DFT results

zinc-blende boron nitride (F-43m), vacancy-mediated Zr diffusion on the B sublattice, -2 charge state
functional: HSE06
barrier to long-range migration in three dimensions: 5.23 eV

Sr₅Bi₃ (P6₃/mcm), (10-10) slab, top layer SrBi, then Sr and, on the other side, top layer Sr, then Sr and Bi
functional: r2SCAN+rVV10
average surface energy: 0.68 J m⁻²
average of the principal surface stresses (mean of both faces, tension positive): 0.5 N/m

BiSiSe3 (R-3), Se vacancy, in the growth that favours it most
functional: r2SCAN+rVV10 with HSE06 band edges
remark: further charges may be stable
E_form (EF at midgap): 1.62 eV

zinc carbodiimide (I-42d), Cu at the Zn position
functional: r2SCAN with HSE06 band edges
zero-phonon line energy E_ZPL for capture of an electron by the defect with charge 0: 2.68 eV
structural relaxation energy after a defect of charge 0 captures an electron: 0.45 eV
mean phonon energy ħω for electron capture at q = 0: 100 meV
HR factor S, lower limit (e⁻ capture, charge state 0): 4.6
classical electron capture barrier ΔEb (initial charge 0): 2.73 eV
PL peak position for radiative electron capture by the 0 charge state: 2.23 eV

2H-moly disulfide, Cu at the Mo position
functional: r2SCAN+rVV10 with HSE06 band edges
zero-phonon transition energy for hole capture by the q = -2 defect: 1.04 eV
lattice relaxation energy for hole capture by the -2 charge state: 0.05 eV
peak photon energy emitted if hole capture by the -2 charge state is radiative: 1.00 eV
spectral width of the emission at T = 300 K (h⁺ capture, initial q = -2): 0.12 eV

SrCaYRuO₆ (Pc), (010) slab, top layer O, then O and Ca
functional: r²SCAN
perpendicular relaxation of the outermost oxygen atoms away from the slab's central plane: -0.39 Å

BaUTiO₆ (P2₁/c), (100) slab, top layer Ba, then O, from the bulk band edges
functional: HSE06
electron affinity: 2.47 eV

beta-calcium tetraborate, Li at the Ca position
functional: r2SCAN with HSE06 band edges
remark: further charges may be stable
(0/-1) charge transition level above the VBM: 1.66 eV
(0/-1) charge transition level below the CBM: 6.93 eV

silver(I) cyanate (P2₁/m), (100) slab, top layer O, then C
functional: r2SCAN+rVV10
perpendicular relaxation of the outermost oxygen atoms away from the slab's central plane: -0.04 Å

Zr2Si (I4/mcm), Zr migration by the vacancy mechanism, path: the easiest
functional: r2SCAN on a learned potential's paths
E_mig: 1.73 eV

Li3BO3 (P21/c), Be on B's site
functional: r2SCAN with HSE06 band edges
remark: further charges may be stable
(0/-1) charge transition level above the VBM: 2.47 eV
(0/-1) charge transition level below the CBM: 4.80 eV

Bi12TiO20 (I23), Pb on Bi's site
functional: DD-RSH-CAM
(+1/-1) charge transition level above the VBM: 1.49 eV
(+1/-1) charge transition level below the CBM: 2.68 eV

Y₃ONS₂ (C2/m), Zr at the Y position, Wyckoff position 4i (0.39, 0, 0.06), at the chemical potential limit that most favours the defect
functional: r2SCAN with HSE06 band edges
remark: further charges may be stable
formation energy at the VBM for charge state +1: -1.82 eV
formation energy at the VBM for charge state 0: 1.34 eV

FeV₂Se₄ (Cm), (20-1) slab, top layer Se, then Se and V
functional: r²SCAN
E_vac − EF: 5.15 eV

AgSnO(PO4) (C2/c), (110) surface, ending in Ag over O and OP, from the bulk band edges
functional: HSE06
ionization potential (IP): 6.92 eV

ScTiSbO₆ (P-31c), Ti antisite on the Sc site, in the growth regime where the defect forms most readily
functional: r2SCAN with HSE06 band edges
formation energy at the VBM for charge state +1: -2.05 eV
formation energy at the VBM for charge state 0: 1.43 eV
formation energy at the VBM for charge state -1: 5.36 eV

RuₓIr₁₋ₓO₂ (x = 0.5) (P4₂/mnm), chemically disordered alloy
functional: r²SCAN
average Ru–O nearest-neighbor distance: 1.97 Å
average Ir–O nearest-neighbor distance: 1.98 Å

Sr₂Ag(AsO₄)₂ (C2/m), (001) slab, top layer O, then O and Sr, from the bulk band edges
functional: HSE06
electron affinity: 4.89 eV

cubic antiperovskite Sr₃SnO, O vacancy
functional: r2SCAN+rVV10 with HSE06 band edges
remark: further charges may be stable
(+1/0) charge transition level above the VBM: 0.15 eV
(+1/0) charge transition level below the CBM: 0.01 eV

Y₃PtAl₃Ge₂ (P-62m), (11-20) slab, top layer Al, then 2 Y
functional: r²SCAN
E_vac − EF: 2.80 eV

Y₄Zr₃O₁₂ (P-1), (112) slab, top layer O, then O and 4 O, from the bulk band edges
functional: HSE06
ionization potential (IP): 7.32 eV

wurtzite-stannite Cu₂CdSiSe₄, Si antisite on the Cu site, in the growth regime where the defect forms most readily
functional: r2SCAN with HSE06 band edges
remark: further charges may be stable
formation energy at the VBM for charge state +3: 1.19 eV
formation energy at the VBM for charge state +2: 1.54 eV
formation energy at the VBM for charge state +1: 1.75 eV
formation energy at the VBM for charge state 0: 3.20 eV
formation energy at the VBM for charge state -1: 4.83 eV

(InₓLu₁₋ₓ)₂O₃ (x = 0.104) (Ia-3), chemically disordered alloy
functional: HSE06
theoretical bandgap: 4.88 eV

Mn₂FeB₂ (P4/mbm), (201) slab, top layer B, then Mn
functional: r²SCAN
magnetization integrated within the sphere around each topmost Mn atom: 2.89 Bohr magnetons
magnetization integrated within the sphere around each topmost Fe atom: 2.63 Bohr magnetons

BeGeN₂ (I-42d), Dy at the Ge position
functional: r2SCAN with HSE06 band edges
remark: further charges may be stable
zero-phonon line energy E_ZPL for capture of an electron by the defect with charge 0: 3.33 eV
structural relaxation energy after a defect of charge 0 captures an electron: 0.61 eV
mean phonon energy ħω for electron capture at q = 0: 77 meV
HR factor S, lower limit (e⁻ capture, charge state 0): 8.0
classical electron capture barrier ΔEb (initial charge 0): 3.01 eV
PL peak position for radiative electron capture by the 0 charge state: 2.72 eV

2H-tungsten(IV) selenide (P6₃/mmc), Nb-N pair (Nb_W–N_Se)
functional: r²SCAN
association energy ((N_Se-Nb_W)⁻¹ from N_Se⁰ + Nb_W⁻¹, positive means attraction): -0.03 eV
association energy ((N_Se-Nb_W)⁻² from N_Se⁻¹ + Nb_W⁻¹, positive means attraction): -0.48 eV

Ba4Ag3Ga (Pmm2), (010) surface, ending in Ba2AgGa over Ba2Ag2
functional: r²SCAN
E_vac − EF: 2.47 eV

MgHgZn2S4 (I-42m), Zn vacancy
functional: HSE06
remark: further charges may be stable
(+4/+2) charge transition level above the VBM: 0.04 eV
(+4/+2) charge transition level below the CBM: 2.64 eV
(+2/0) charge transition level above the VBM: 0.78 eV
(+2/0) charge transition level below the CBM: 1.90 eV
(0/-2) charge transition level above the VBM: 1.17 eV
(0/-2) charge transition level below the CBM: 1.50 eV

Fe₃Pt (Fm-3m), (100) slab, top layer FePt, then 2 Fe and, on the other side, top layer 2 Fe, then FePt
functional: r²SCAN
average surface energy: 2.53 J m⁻²
average of the principal surface stresses (mean of both faces, tension positive): 1.9 N/m

CaAgBi (P6₃mc), (0001) slab, top layer a half layer of Ca, then Bi
functional: r2SCAN+rVV10
E_vac − EF: 2.81 eV

Ba4Ir6O19 (I23), neutral O vacancy, site 2a at 0 0 0, O-rich
functional: r²SCAN
ΔEf: 1.07 eV

Nb₄B₃C₂ (Cmcm), (110) slab, top layer Nb, then Nb and C
functional: r²SCAN
surface formation energy: 3.42 J m⁻²